Crystal & System & Method & Remark & Energy relative to 0.5 perovskite SrTiO3 + 0.5 perovskite BaTiO3 [meV per formula unit] \\
\hline
a (111) superlattice of perovskite SrTiO3 and BaTiO3 & 2 and 2 cation planes in turn, stress-free & r²SCAN+rVV10 & not checked against measurements & 27.6 \\